## Ba2BiMgSb (No. 36)
r2SCAN+rVV10 and r2SCAN results
frequency of the most intense IR-active phonon: 222 cm^-1
IIR of the strongest band: 198 km/mol
total IR intensity: 1009 km/mol
highest LO frequency of the IR-active modes: 236 cm^-1

## La2ReO5 (I4/m), electrons
HSE06 with spin–orbit coupling results
Seebeck coefficient α for a doping density of 1e+18/cm³ at 900 K: -795 μV/K
Seebeck coefficient α for a doping density of 1e+19/cm³ at 900 K: -597 μV/K
Seebeck coefficient α for a doping density of 1e+20/cm³ at 900 K: -400 μV/K
Seebeck coefficient α for a doping density of 1e+21/cm³ at 900 K: -216 μV/K